Computed values

* the gas-phase dissociation HfCl3(OH)⁺ → HfCl3 + OH⁺: ωB97M-V//ωB97X-D3(BJ) (remark: not checked against measurements) energy change on dissociation at 0 K 7.70 eV
* the gas-phase dissociation Si(nPr)F3⁻ → SiF3 + nPr⁻: ωB97M-V//ωB97X-D3(BJ) (remark: not checked against measurements; the ion is at best metastable; a dipole-bound anion wouldn't show in this basis) energy change on dissociation at 0 K 3.43 eV
* anion dissociation (MoH6⁻ → MoH5 + H⁻, gas phase): ωB97M-V//ωB97X-D3(BJ) (remark: not checked against measurements) energy change on dissociation at 0 K 3.32 eV
* gas-phase dissociation GaCl2(NMe2)⁺ → GaCl(NMe2)⁺ + Cl: ωB97M-V//ωB97X-D3(BJ) (remark: not checked against measurements) energy change on dissociation at 0 K 3.22 eV
* the gas-phase dissociation GaMe2(nPr)⁺ → GaMe(nPr) + CH3⁺: ωB97M-V//ωB97X-D3(BJ) (remark: not checked against measurements) energy change on dissociation at 0 K 4.94 eV
* gas-phase dissociation GeCl2(NMe3)⁺ → GeCl(NMe3)⁺ + Cl: ωB97M-V//ωB97X-D3(BJ) (remark: not checked against measurements) energy change on dissociation at 0 K 1.91 eV
* gas-phase dissociation Mo(EtCp)(CO)⁻ → Mo(EtCp)⁻ + CO: ωB97M-V//ωB97X-D3(BJ) (remark: not checked against measurements; a ground state's spin is unsure) energy change on dissociation at 0 K 1.86 eV
* gas-phase dissociation InCl3(PMe3)⁺ (in loosely held pieces) → InCl2(PMe3)⁺ + Cl: ωB97M-V//ωB97X-D3(BJ) (remark: not checked against measurements) energy change on dissociation at 0 K 1.53 eV
* breakup of the loosely bound anionic complex CH2Cl2⁻ into free H⁻ and neutral CHCl2 in vacuum: ωB97M-V//ωB97X-D3(BJ) (remark: not checked against measurements) energy change on dissociation at 0 K 3.88 eV
* removal of one neutral iodine atom from gaseous ZrI3⁻ to leave ZrI2⁻: ωB97M-V//ωB97X-D3(BJ) (remark: not checked against measurements; includes a large, rough spin-orbit shift; a ground state's spin is unsure) energy change on dissociation at 0 K 3.76 eV
* the gas-phase dissociation BH3(PH3)⁺ → BH2(PH3)⁺ + H: ωB97M-V//ωB97X-D3(BJ) (remark: not checked against measurements) energy change on dissociation at 0 K 1.07 eV
* the gas-phase dissociation Sb(OMe)3⁺ → Sb(OMe)2 + OCH3⁺ (rearranged): ωB97M-V//ωB97X-D3(BJ) (remark: not checked against measurements) energy change on dissociation at 0 K 1.23 eV
* the gas-phase dissociation MoO2Cl(NEtMe)⁻ → MoO2Cl⁻ + NEtMe: ωB97M-V//ωB97X-D3(BJ) (remark: not checked against measurements; a ground state's spin is unsure) energy change on dissociation at 0 K 2.76 eV
* the gas-phase dissociation Ru(dmbd)(CO)3⁺ → Ru(CO)3 + dmbd⁺, dmbd: 2,3-dimethylbutadiene: ωB97M-V//ωB97X-D3(BJ) (remark: not checked against measurements) energy change on dissociation at 0 K 3.93 eV
* gas-phase dissociation SiHMe(OEt)⁺ → SiMe(OEt)⁺ + H: ωB97M-V//ωB97X-D3(BJ) (remark: not checked against measurements) energy change on dissociation at 0 K 3.74 eV
* dissociation of Si(CF3)F2⁺ into SiF2 and CF3⁺ in the gas phase: ωB97M-V//ωB97X-D3(BJ) (remark: not checked against measurements) energy change on dissociation at 0 K 1.44 eV